Computed values

| formula | space group | case | functional | remark | result |
|---|---|---|---|---|---|
| NiPtBi4 | P21/c | - | r²SCAN+rVV10 | - | unscreened Drude plasma energy 3.33 eV; smallest principal value of unscreened ħω_p 3.25 eV; lowest volume plasmon energy E$_p$ 15.27 eV; Q$_{LSP}$ (−ε′/ε″) at 633 nm 0.32; solar absorptance of an opaque sample 32 %; luminous transmittance T$_{lum}$ for a 10 nm thin film 14 % |
| Ba$_2$CaCuMo$_2$F$_{14}$ | No. 15 | - | r²SCAN+U | - | n-type DOS effective mass 19 m_e; CB effective density of states at 300 K 2e+21 cm^-3; energy separation to the next conduction band of the same spin 0.00 eV; energy of the opposite-spin conduction band minimum above the CBM 3.53 eV; valence band DOS mass 18 m_e; N$_v$ at 300 K 2e+21 cm^-3 |
| SrTcF6 | R-3 | - | r²SCAN shifted to the HSE06 gap | - | long-wavelength refractive index 1.62; high-frequency dielectric constant ε$_∞$ 2.64; index of refraction at 589 nm 1.64; long-wavelength refractive-index anisotropy 0.052; birefringence value (Δn) at λ = 589 nm 0.055; ν$_d$ 59 |
| Zn$_3$Sn | No. 2 | - | r²SCAN | - | E$_f$ 0.12 eV atom⁻¹ |
| CsAg$_2$SbCl$_6$ | No. 146 | - | HSE | - | calculated E$_{gap}$ 3.92 eV |
| ZnIn6Bi | C2/m | - | r²SCAN | - | Re(ε) at 633 nm -36; imaginary permittivity ε″ at 633 nm 26 |
| KTlMgF4 | I4mm | - | r²SCAN shifted to the HSE06 gap | - | long-wavelength refractive index 1.64; high-frequency dielectric constant ε$_∞$ 2.70; index of refraction at 589 nm 1.67; long-wavelength refractive-index anisotropy 0.029; birefringence value (Δn) at λ = 589 nm 0.036; ν$_d$ 34 |
| HfRu$_5$Al$_4$ | No. 123 | ruthenium-99 Mössbauer spectra | r²SCAN | - | mean isomer shift δ with respect to metallic ruthenium -0.35 mm/s |
| SrPaS$_3$ | No. 62 | - | r²SCAN | - | n-type DOS effective mass 11 m_e; CB effective density of states at 300 K 9.3e+20 cm^-3; energy separation to the next conduction band of the same spin 0.00 eV; hole effective mass 17 m_e; valence band DOS mass 13 m_e; N$_v$ at 300 K 1.2e+21 cm^-3 |
| SrIr$_2$Al$_5$ | No. 71 | - | r²SCAN | metallic, and in good metals electrons carry most of the heat | Pugh's ductility index (B/G) 1.46; longitudinal acoustic velocity 4.34 km s⁻¹; transverse speed of sound 2.60 km s⁻¹; v$_m$ 2.87 km s⁻¹; Debye temperature (Θ$_D$) 320 K; κ$_{min}$ 0.74 W/m·K |
| PdPt$_6$Al | No. 123 | - | r²SCAN | - | N(E$_F$) including spin-orbit coupling 0.89 per eV per atom |
| Sb$_{10}$S$_3$ | No. 166 | - | r²SCAN+rVV10 | - | shear modulus 24.3 GPa; modulus of elasticity 60.4 GPa; ν 0.24; mass density 5.94 g cm⁻³; bulk modulus B 32.6 GPa; universal anisotropy 2.8 |
| TlMn4O8 | C2/m | - | r²SCAN+U | - | E$_f$ -1.74 eV atom⁻¹ |
| Cs$_2$TcCl$_5$F | No. 107 | - | HSE | - | calculated E$_{gap}$ 3.41 eV |
| TiNb$_2$Te$_4$ | No. 12 | - | r²SCAN | - | per-atom electron population of the occupied Ti(3d) states 2.9; occupied Ti 3d band centre relative to E$_F$ -1.67 eV; per-atom electron population of the occupied Nb(4d) states 4.4; occupied Nb 4d band centre relative to E$_F$ -2.28 eV; per-atom electron population of the occupied Te(5s) states 1.7; occupied Te 5s band centre relative to E$_F$ -11.78 eV |
| AgZn2MnS4 | I-42m | - | r²SCAN | - | Zn–S nearest-neighbor distance 2.33 angstrom; Mn–S nearest-neighbor distance 2.34 angstrom; Ag–S nearest-neighbor distance 2.50 angstrom |
| Cd2CoF6 | P42/mnm | - | r²SCAN+U shifted to the HSE06 gap | - | refractive index perpendicular to the c axis at 589 nm 1.55; refractive index at 589 nm for light polarized along c 1.58 |
| NaAm2S3 | Immm | - | HSE | - | calculated band gap in one spin channel 3.71 eV |
| BaCaCoN2 | C2/m | - | r²SCAN shifted to the HSE06 gap | - | n (E ∥ b, λ = 589 nm) 2.99; n (λ = 589 nm, E at 13° to c) 3.35; principal refractive index at 589 nm (53° from a) 3.93 |
| Sc$_2$Mg$_3$Ag$_4$ | No. 164 | - | r²SCAN | - | mean Bader charge on scandium atoms 1.50 e; mean Bader charge on magnesium atoms 1.41 e; mean Bader charge on silver atoms -1.81 e |
| Li$_3$Cr$_2$HfS$_6$ | No. 12 | - | r²SCAN | - | calculated band gap including spin-orbit coupling 0.00 eV |
| VHP$_2$O$_7$ | No. 4 | - | r²SCAN+U | - | N$_v$ at 300 K 2.5e+20 cm^-3; ΔE to next VB (same spin) 0.00 eV; magnitude of the VBM offset between spin channels 1.79 eV |
| Ba$_4$SnBi$_4$ | No. 137 | - | r²SCAN+rVV10 | - | E$_f$ -0.96 eV atom⁻¹ |
| PtAu | No. 166 | - | r²SCAN | - | L* 85; a* 1; colour coordinate b* 5; CIELAB chroma C* 5 |